First-principles data

orthorhombic ZnAs (#61), neutral Zn vacancy
functional: r²SCAN
total magnetic moment change ΔM upon vacancy formation: 0.00 μ_B

baddeleyite-type NbON, neutral Nb vacancy
functional: r²SCAN
total magnetic moment change ΔM upon vacancy formation: 1 μ_B

orthorhombic K<sub>2</sub>SiN<sub>2</sub> (#72), neutral N vacancy
functional: r²SCAN
total magnetic moment change ΔM upon vacancy formation: 1 μ_B

chalcopyrite CuGaTe<sub>2</sub> (#122), neutral Ga vacancy
functional: r2SCAN+rVV10
total magnetic moment change ΔM upon vacancy formation: 0.00 μ_B

orthorhombic GaO (#44), neutral Ga vacancy
functional: r²SCAN
total magnetic moment change ΔM upon vacancy formation: 0.00 μ_B

SbSiTe3 (R-3), neutral Sb vacancy
functional: r2SCAN+rVV10
total magnetic moment change ΔM upon vacancy formation: 0.00 μ_B

rhombohedral Ba<sub>2</sub>N (#166), neutral N vacancy
functional: r²SCAN
total magnetic moment change ΔM upon vacancy formation: 0.00 μ_B

orthorhombic In<sub>2</sub>TiO<sub>5</sub> (#62), neutral O vacancy
functional: r²SCAN
remark: unsure
total magnetic moment change ΔM upon vacancy formation: 0.00 μ_B

tetragonal Mg<sub>2</sub>CdZnSe<sub>4</sub> (#121), neutral Cd vacancy
functional: r2SCAN+rVV10
total magnetic moment change ΔM upon vacancy formation: 2 μ_B

trigonal ZnHfN<sub>2</sub> (#156), neutral Zn vacancy
functional: r²SCAN
total magnetic moment change ΔM upon vacancy formation: 0.00 μ_B

orthorhombic Hf<sub>3</sub>HgN (#63), neutral N vacancy
functional: r²SCAN
total magnetic moment change ΔM upon vacancy formation: 0.00 μ_B

ilmenite-type MnSnO<sub>3</sub>, neutral O vacancy
functional: r2SCAN+U
total magnetic moment change ΔM upon vacancy formation: 0.00 μ_B